DFT results

Q: What does transition-state theory on optB88-vdW//r2SCAN+rVV10 give for the reaction Mo(cht)(CO)3 → Mo(cht)(CO)3* (between the inhibitors; Mo(cht)(CO)3 = tricarbonyl(cycloheptatriene)molybdenum) at a full inhibitor layer of 3-hexyne (bound by hexyne → C6H9* + ½ H2; 3.4 per nm²), less one molecule per cell, on clean tungsten (110) surface (1.48 nm² cell, gas at 10 Pa) (remark: not checked against measurements; from a constrained structure, not a true saddle; the top may be a constrained point on the way into the layer; with estimated vibrations)?
A: The lg(k_rev/s⁻¹), T = 250 °C is -11.9 and the log10 γ (γ = reaction probability per collision) at 250 °C is -4.3.

Q: What does transition-state theory on rev-vdW-DF2//r2SCAN+rVV10 give for the reaction MoCl5 → MoCl4* + Cl* on a-Al₂O₃ with 7.2 F/nm² (1.11 nm² cell, gas at 10 Pa) (remark: this method missed its lab check on sticking probabilities; includes a rearrangement of the surface; one patch of a glass that a learned potential made; the adsorbed molecule has a nearly broken bond; the product can fall back, so it assumes a further step that takes 1 s; the saddle may be that of another motion; the slab has a lower form; with estimated vibrations)?
A: The log10(net TOF / s⁻¹) at 150 °C, without competing reactions is -6.9, the log10(net TOF / s⁻¹) at 250 °C, without competing reactions is -7.0, the log10(net TOF / s⁻¹) at 350 °C, without competing reactions is -8.3 and the log10(net TOF / s⁻¹) at 450 °C, without competing reactions is -9.2.

Task: estimate the transition-state theory on optB88-vdW//r2SCAN+rVV10 result for tetrakis(ethylmethylamido)hafnium adsorbed on Mo(110), with half a layer of O in threefold hollows (2×1) (1.12 nm² cell) (remark: not checked against measurements; crowded by its periodic images).
Answer: Arrhenius desorption activation energy of the intact molecule at 250 °C 2.54 eV, log10 of the molecular desorption rate constant in s⁻¹ at 150 °C -6.1, log10 of the molecular desorption rate constant in s⁻¹ at 250 °C -0.3, log10 of the molecular desorption rate constant in s⁻¹ at 350 °C 3.6 and log10 of the molecular desorption rate constant in s⁻¹ at 450 °C 6.4

Task: estimate the transition-state theory on optB88-vdW//r2SCAN+rVV10 result for tricarbonyl(trimethylenemethane)ruthenium adsorbed on a full inhibitor layer of CF3C2H4SH (bound by CF3C2H4SH → C3H4SF3* + ½ H2; 5.7 per nm²), less one molecule per cell, on clean ruthenium (0001) surface (1.57 nm² cell) (remark: not checked against measurements; the reference layer relaxed to a lower form; with estimated vibrations).
Answer: Arrhenius desorption activation energy of the intact molecule at 250 °C 0.73 eV, log10 of the molecular desorption rate constant in s⁻¹ at 150 °C 8.9, log10 of the molecular desorption rate constant in s⁻¹ at 250 °C 10.6 and log10 of the molecular desorption rate constant in s⁻¹ at 350 °C 11.7

Task: estimate the ωB97M-V//r2SCAN+rVV10 result for the reaction Mo(NtBu)2(NMe2)* + H2 → MoH(NtBu)2* + HNMe2 on amorphous HfO2 with 6.7 OH per nm², carrying the product of O-H* + Mo(NtBu)2(NMe2)2 → O-Mo(NtBu)2(NMe2)* + HNMe2 (2.39 nm² cell) (remark: not checked against measurements; one patch of a glass that a learned potential made).
Answer: transition-state energy relative to the separated reactants 1.31 eV, ΔE_rxn (separated reactants → adsorbed products) -0.30 eV, overall energy change of reaction from isolated reactants to isolated products 0.66 eV and reaction energy for desorption of the gaseous product 0.95 eV

Task: estimate the r2SCAN+rVV10 result for the reaction C4H12NSi* + H2O → C4H13NOSi + H* at a full inhibitor layer of bis(dimethylamino)dimethylsilane (bound by SiMe2(NMe2)2 + H* → SiC4H12N* + C2H7N; 2.0 per nm²) on a-MoO₃ with 4.1 OH/nm² (Mo native oxide model) (1.46 nm² cell) (remark: this method missed its lab check on layers' densities and losses; one patch of a glass that a learned potential made).
Answer: overall energy change of reaction from isolated reactants to isolated products 0.89 eV

Task: estimate the transition-state theory on optB88-vdW//r2SCAN+rVV10 (no better than guessing on published processes) result for the initial uptake of HfCl4 with no inhibitor on Si(100)-(2×1), with one NH2 and one H on each dimer, and every NH2 on the same side of the row versus amorphous SiO2 with 4.1 OH per nm² (precursor at 10 Pa) (remark: r2SCAN+rVV10 missed its lab check on sticking probabilities; first steps on ideal surfaces, not a film's selectivity; one patch of a glass that a learned potential made; the limits are for a further step that takes 1 s or no time; the slab has a lower form; this approach missed its lab check on selectivity; uptake on nitrided Si is rough).
Answer: lower bound of log10(rN-Si/r_SiO₂) at 250 °C -1.3 and upper limit of log10(R_nitrided Si/R_SiO₂) at 250 °C 0.0

Q: What does transition-state theory on HSE06-D3(BJ)//r2SCAN+rVV10 give for the reaction C4H7O2* + H2 → nPrCOOH + H* at a full inhibitor layer of butanoic acid (bound by nPrCOOH + OH* → C4H7O2* + H2O; 3.4 per nm²) on a-SiO₂ (4.1 OH/nm²) (1.45 nm² cell, gas at 10 Pa) (remark: r2SCAN+rVV10 missed its lab check on layers' densities and losses; one patch of a glass that a learned potential made; the slab has a lower form)?
A: The Ea,des of the gaseous product at 250 °C (Arrhenius) is 0.73 eV and the log10 k_des (k_des in s⁻¹) for the gaseous product at 250 °C is 10.6.

Task: estimate the transition-state theory on optB88-vdW//r2SCAN+rVV10 result for tris(methylcyclopentadienyl)yttrium adsorbed on a full inhibitor layer of butanethiol (bound by BuSH → C4H9S* + ½ H2; 5.6 per nm²) on pristine TiN(100) (1.78 nm² cell) (remark: not checked against measurements; its electronic state is in doubt; the reference layer relaxed to a lower form; with estimated vibrations).
Answer: log10 of the molecular desorption rate constant in s⁻¹ at 150 °C 10.5, log10 of the molecular desorption rate constant in s⁻¹ at 250 °C 12.0 and log10 of the molecular desorption rate constant in s⁻¹ at 350 °C 13.0

Task: estimate the r2SCAN+rVV10 result for the reaction Ru(EtCp)* + H2 → RuH* + EtCpH on AlN(0001), with NH2 on three in four of the top Al atoms and NH3 on the rest, carrying the product of N-H* + Ru(EtCp)(dmpd) → N-Ru(EtCp)* + Hdmpd (1.00 nm² cell) (remark: not checked against measurements; a lower path may exist; a structure isn't fully relaxed; the polar slab has an unscreened field; the precursor's own reaction is doubtful; the saddle covers only part of the step; the saddle may be that of another motion).
Answer: activation energy Ea referenced to the adsorbed state 2.09 eV and transition-state energy relative to the separated reactants 1.97 eV

Q: What does r2SCAN+rVV10 give for the reaction Ru(EtCp)2 → C14H17Ru* + H* (by C-H scission; Ru(EtCp)2 = bis(ethylcyclopentadienyl)ruthenium) on bare NiAl(110) (0.92 nm² cell) (remark: this method missed its lab check on barriers; crowded by its periodic images)?
A: The activation energy Ea referenced to the adsorbed state is 0.77 eV and the transition-state energy relative to the separated reactants is -0.16 eV.

Q: What does transition-state theory on r2SCAN+rVV10 give for tricarbonyl(trimethylenemethane)ruthenium adsorbed on a full inhibitor layer of butanethiol (bound by BuSH + OH* → C4H9S* + H2O; 5.8 per nm²), less one molecule per cell, on La₂O₃(0001) (hexagonal, hydroxylated, 10.0 OH/nm²) (1.20 nm² cell, gas at 10 Pa) (remark: not checked against measurements; the slab has a lower form; the surface has many forms, and lower ones may exist; with estimated vibrations)?
A: The log10 of the equilibrium site occupancy (fraction of sites) by the intact molecule at 250 °C, neglecting reactions is -8.4.

Task: estimate the optB88-vdW//r2SCAN+rVV10 result for (tert-butylimido)tris(dimethylamido)tantalum adsorbed on a full inhibitor layer of butanethiol (bound by BuSH → C4H9S* + ½ H2; 6.1 per nm²), less one molecule per cell, on clean copper (111) surface (1.48 nm² cell) (remark: not checked against measurements).
Answer: E_ads of the molecule (negative = bound) -0.94 eV

Q: What does transition-state theory on optB88-vdW//r2SCAN+rVV10 give for the reaction O-H* + Ru(EtCp)(NC4H4) → O-Ru(EtCp)* + pyrrole (Ru(EtCp)(NC4H4) = (ethylcyclopentadienyl)(pyrrolyl)ruthenium) on a-TiO₂ (4.1 OH/nm²) (1.46 nm² cell, gas at 10 Pa) (remark: r2SCAN+rVV10 missed its lab check on sticking probabilities; one patch of a glass that a learned potential made)?
A: The log10(net TOF / s⁻¹) at 150 °C, without competing reactions is 2.9.

Task: estimate the transition-state theory on r2SCAN+rVV10 result for the reaction Hf(NMe2)4 → C8H23HfN4* + H* (by C-H scission; Hf(NMe2)4 = tetrakis(dimethylamido)hafnium) at a full inhibitor layer of butanethiol (bound by BuSH → C4H9S* + H*; 2.5 per nm²), less one molecule per cell, on pristine TiC(100) (1.21 nm² cell, gas at 10 Pa) (remark: not checked against measurements; crowded by its periodic images; the product can fall back, so it assumes a further step that takes 1 s; with estimated vibrations).
Answer: log10(net TOF / s⁻¹) at 150 °C, without competing reactions -26.3, log10(net TOF / s⁻¹) at 250 °C, without competing reactions -21.3 and log10(net TOF / s⁻¹) at 350 °C, without competing reactions -19.5

Task: estimate the rev-vdW-DF2//r2SCAN+rVV10 result for the reaction Hf(NMe2)4 → C8H23HfN4* + H* (by C-H scission; Hf(NMe2)4 = tetrakis(dimethylamido)hafnium) at a full inhibitor layer of butanethiol (bound by BuSH → C4H9S* + H*; 4.4 per nm²), less one molecule per cell, on pristine NiSi(010) in the Pnma setting, where b is the smallest lattice parameter (1.13 nm² cell) (remark: not checked against measurements; the inhibitors move aside, over an unknown barrier; the reference layer relaxed to a lower form; the slab has a lower form).
Answer: transition-state energy relative to the separated reactants 1.39 eV and transition-state energy difference between the inhibited and uninhibited surfaces (inhibited − uninhibited, each at its best site) 3.11 eV